HfTa2CrC3 (R3m), on the lattice of HfTa2NbC3 by r²SCAN → mean distance to the nearest neighbour 2.183 Å, mean distance from the Cr site to its 3 nearest neighbours 2.031 Å
SrCuO2 (Cmcm), +1.12% shear strain between [001] and [100] by r²SCAN → mean distance to the nearest neighbour 2.043 Å, shortest distance from Sr to its first shell of neighbours 2.488 Å, longest distance from Sr to its first shell of neighbours 2.686 Å
Ba₂GaO₃Br (P4/nmm), cell parameters taken from Ba₂InO₃Br by r²SCAN → mean distance to the nearest neighbour 2.384 Å, mean distance from the Ga site to its 5 nearest neighbours 2.096 Å
RbMg₄PAs₂ (P4/mmm), cell parameters taken from CsMg₄PAs₂ by PBEsol → mean distance to the nearest neighbour 2.781 Å, mean distance from the Rb site to its 20 nearest neighbours 4.125 Å
CaCu₆As₂ (P4/mmm), +2.25% shear, axes [110] and [001] by r²SCAN → mean distance to the nearest neighbour 2.497 Å
Ga₂STe₂ (C2/m), +2.4% shear, axes [001] and [010] by r2SCAN+D3(BJ) → mean distance to the nearest neighbour 2.388 Å, shortest distance from Te to its first shell of neighbours 2.661 Å, longest distance from Te to its first shell of neighbours 2.694 Å
Rh5Al3 (Cmmm), on the lattice of Pd5Al3 by r²SCAN → mean distance to the nearest neighbour 2.617 Å, mean distance from the Rh site to its first shell of neighbours 2.753 Å
Au₂AgPd₂Zn₂ (C2/m), cell parameters taken from Au₂AgCu₂Zn₂ by r²SCAN → mean distance to the nearest neighbour 2.594 Å, mean distance from the Pd site to its 13 nearest neighbours 2.777 Å
Hf3Ge2 (P4/mbm), +4.5% shear strain between [001] and [110] by r²SCAN → mean distance to the nearest neighbour 2.693 Å, shortest distance from Ge to its first shell of neighbours 2.633 Å, longest distance from Ge to its first shell of neighbours 2.905 Å
rock-salt CoO (Fm-3m), +1.6% biaxial strain in the (110) plane, other dimensions held by PBEsol (remark: not the ground state) → mean distance to the nearest neighbour 2.096 Å, shortest distance from Co to its first shell of neighbours 2.096 Å, longest distance from Co to its first shell of neighbours 2.113 Å
LaCoAlGa (Cmc21) by PBEsol (remark: doubtful) → mean distance to the nearest neighbour 2.481 Å, lattice constant b 9.797 Å
Ba₄Al (I4/m), cell parameters taken from Ba₄Ga by r²SCAN → mean distance to the nearest neighbour 3.507 Å, mean distance from the Al site to its 8 nearest neighbours 3.507 Å